First-principles data

## gaseous [ScF3]2
PBE0-D3(BJ) results
shortest Sc-F distance (centre to ligand): 1.825 Å
longest Sc-F distance (centre to ligand): 2.031 Å
intrinsic atomic orbital charge on the central Sc: 1.63 e
Bader charge on the central Sc: 2.21 e
distance between the two central atoms: 3.185 Å